| crystal | symmetry | system | theory | remark | result | expt. |
|---|---|---|---|---|---|---|
| hcp Cu | P63/mmc | - | EAM (force field) | - | B0 143 GPa | Cu (Fm-3m): bulk modulus = 137.8 GPa |
| orthorhombic CoSmY | Immm | -1% biaxial strain parallel to (100) | DFT (PBEsol) | doubtful | net spin moment 2.00 μ_B/atom | - |